Calculations on Zn on Si's site next to interstitial Na in diamond cubic Si in Fd-3m (net spin 1 μB at charge 0 and 0 μB at charge -1) with DD-r²SCAN (remark: from an extrapolated curve; such barriers missed their lab check, and real ones can be far lower) yield a classical thermal barrier for electron capture from the 1D configuration-coordinate model, starting charge state 0 of 0.41 eV.